crystal  system  theory  remark  result
Mo(110), with half a layer of O in threefold hollows (2×1)  N atom (in C2H6N; bonded to 2 C, and to 2 Mo of the surface) of reacted HfCp(NMe2)3 (split into C9H17HfN2 (on Mo and O) and C2H6N (on Mo)), coverage 0.89 per nm²  r2SCAN ΔSCF on r2SCAN+rVV10 geometries  not checked against measurements; other products may be lower  core-level N 1s binding-energy shift (relative to N bonded to 2 C and Hf in gaseous HfCp(NMe2)3, a mean over 3 such atoms, after adding the adsorbate-free surface's work function) 0.55 eV; initial-state part of the N 1s shift (relative to N bonded to 2 C and Hf in gaseous HfCp(NMe2)3, a mean over 3 such atoms, after adding the adsorbate-free surface's work function) 2.91 eV; final-state (screening) part of the N 1s shift (relative to N bonded to 2 C and Hf in gaseous HfCp(NMe2)3, a mean over 3 such atoms, after adding the adsorbate-free surface's work function) -2.36 eV
O vacancy with added H and Cl near the interface of SiO2 on Si(001) (model 2)  0.8 Å into the Si from interface 1  r2SCAN meta-GGA  one site in one model; not checked against measurements  Eb relative to isolated H and Cl atoms (positive if bound), charge state q = 0 before and after binding 4.86 eV; binding energy (positive if bound) relative to a free H atom and a free Cl atom (Fermi level at the VBM of Si) 4.86 eV; binding energy (positive if bound) relative to a free H atom and a free Cl atom (Fermi level at mid-gap of Si) 4.86 eV; binding energy (positive if bound) relative to a free H atom and a free Cl atom (Fermi level at the CBM of Si) 4.86 eV